formula  functional  remark  0 K dissociation energy [eV]
gas-phase fragmentation pathway [RhI]⁺ → [I]⁺ + Rh  ωB97M-V//ωB97X-D3(BJ)  not checked against measurements; includes a large, rough spin-orbit shift; a ground state's spin is unsure; an atom's spin-orbit lowering may be too small  4.78